First-principles data

[rVV10] Sn2S3 (tin sulfide) (P2_1/m, No. 11), two-dimensional (2D) nanosheet, 2 layers: valence band maximum below the vacuum level = 5.62 eV; vs experimental value: Sn2S3 (Pnma): ionisation energy = 4.66 eV (single crystal, 300 K, XPS)
[HSE06] NaScS2 (sodium scandium sulfide) (R-3m, No. 166), (11-20) surface, 7.4 Å film: valence band maximum below the vacuum level = 5.84 eV
[HSE06] YHOSe(0 1 0) (P2_1/m, No. 11), 5.9 Å film: valence band maximum below the vacuum level = 5.31 eV
[PBEsol] BaCrO4 (barium chromium oxide) (Cmcm, No. 63), (0 0 1) surface, 11.9 Å film: valence band maximum below the vacuum level = 6.91 eV
[r²SCAN] BaRuCoO5 (barium ruthenium cobalt oxide) (C2/c, No. 15), (1 1 0) surface, 10.4 Å film (remark: doubtful): valence band maximum below the vacuum level = 4.12 eV
[LDA] GeI2 (R-3m, No. 166), two-dimensional (2D) nanosheet, 2 layers: valence band maximum below the vacuum level = 6.00 eV
[r²SCAN+D4] InGaSTe, two-dimensional (2D) nanosheet (remark: doubtful): valence band maximum below the vacuum level = 6.27 eV
[HSE12s] Li2O (Pnma), (001) surface, 8.7 Å film: valence band maximum below the vacuum level = 4.87 eV
[HSE06+D3] W2S3Se (Pc, No. 7), two-dimensional (2D) nanosheet, 2 layers (remark: doubtful): valence band maximum below the vacuum level = 5.22 eV
[rMS-RPBEl] BiSb3Te6 (P21/m), (010) surface, 8.5 Å film: valence band maximum below the vacuum level = 4.74 eV
[r²SCAN] HfZr2TiO8 (hafnium zirconium titanium oxide) (Imm2, No. 44), (0 1 0) surface, 10.1 Å film (remark: doubtful: a label or description may not fit the structure that was computed): valence band maximum below the vacuum level = 7.46 eV
[HSE06] RbPS3 (Immm), (110) surface, 16.1 Å film: valence band maximum below the vacuum level = 5.88 eV